[DFT (r2SCAN)] Ga1 Na1 Te2 [I4/mcm, No. 140]: incompressibility = 24 GPa
[DFT (PBEsol)] C1 La3 P1 [Cmcm, No. 63]: incompressibility = 66 GPa
[MACE-MPA-0 (machine-learned potential)] Al2 Ga1 Rh3 Zr3 [Amm2, No. 38]: incompressibility = 140 GPa
[hybrid DFT (HSE06)] ordered Rb1.5KLi0.5As [R-3m, No. 166], lattice fixed to that of Rb3K2LiSb2: incompressibility = 7 GPa
[optB88-vdW] Li1 Pt1 V1 Zn1 [F-43m, No. 216]: incompressibility = 142 GPa
[PET-OMat-S (machine-learned potential)] Fe3Ni7 [C2/m]: incompressibility = 169 GPa
[PET-OMat-S (machine-learned potential)] Rh3CuZn4 [Cmcm]: incompressibility = 156 GPa
[PET-OMAD-S (machine-learned potential)] Bi6 Lu1 Y5 [C2/m, No. 12]: incompressibility = 56 GPa
[DFT (PBEsol)] Al3 Cr4 Hf1 [P4/mmm, No. 123]: incompressibility = 135 GPa
[MACE-MPA-0 (machine-learned potential)] Mg5Zr4 [I4/mmm]: incompressibility = 51 GPa
[DFT (PBEsol)] Ge2 V1 [P6_222, No. 180]: incompressibility = 150 GPa
[DFT (PBEsol)] In3 Ru1 [P4_2/mnm, No. 136]: incompressibility = 97 GPa
[DFT (LDA)] Cu1 Fe1 Pt6 [P4/mmm, No. 123]: incompressibility = 280 GPa
[PET-OMat-S (machine-learned potential)] Nb1 P2 Ti3 [I4mm, No. 107]: incompressibility = 161 GPa
[HSEsol] Ir1 Ru1 Sc4 [I422, No. 97], at 4 GPa: incompressibility = 128 GPa
[MACE-MPA-0 (machine-learned potential)] Ba2 Fe1 O6 Pb1 [P4/mmm, No. 123]: incompressibility = 105 GPa
[MACE-MPA-0 (machine-learned potential)] Au5 Cd1 Pd6 [P2/m, No. 10]: incompressibility = 135 GPa
[PET-OMat-S (machine-learned potential)] Ag2 Co1 O2 Se2 Sr2 [I4/mmm, No. 139]: incompressibility = 66 GPa
[PET-OMAD-S (machine-learned potential)] Br3 Hg1 K1 [Pm-3m, No. 221]: incompressibility = 27 GPa
[HSE12s] RuPt3Al4 [P4/mmm]: incompressibility = 215 GPa
[PET-OMAD-S (machine-learned potential)] Nb1 Si4 Zr5 [P4/m, No. 83]: incompressibility = 129 GPa
[PET-OMat-S (machine-learned potential)] Ca1 I6 In1 Pb1 Tl1 [R3, No. 146]: incompressibility = 15 GPa
[DFT (r2SCAN)] Ge1 Ir3 [Pm-3m, No. 221]: incompressibility = 300 GPa
[MACE-MPA-0 (machine-learned potential)] Cu1 Mn2 Se4 [C2/m, No. 12]: incompressibility = 49 GPa
[DFT (r2SCAN)] Ca1 Sb2 Sc1 [I4/mmm, No. 139]: incompressibility = 36 GPa
[SevenNet-l3i5 (machine-learned potential)] Al1 Ca1 Cu2 [R-3m, No. 166], lattice fixed to that of BaCu2Al: incompressibility = 26 GPa
[DFT (r2SCAN)] Al3 Mn1 Ru2 [P4/mmm, No. 123] (remark: doubtful): incompressibility = 164 GPa
[MACE-MPA-0 (machine-learned potential)] ordered Sr0.5Ca0.5PbSe2 [Imma, No. 74]: incompressibility = 43 GPa
[SevenNet-l3i5 (machine-learned potential)] Hg1 Rb2 Se4 Sn1 [I-42m, No. 121]: incompressibility = 15 GPa
[SevenNet-0+D3(BJ) (machine-learned potential)] Hf1 O14 Si3 Y4 [R-3m, No. 166]: incompressibility = 219 GPa
[DFT (PBEsol)] Ag1 Co1 Ti6 [I4/mmm, No. 139]: incompressibility = 135 GPa
[DFT (PBEsol)] La1 Li1 S2 [R-3m, No. 166]: incompressibility = 45 GPa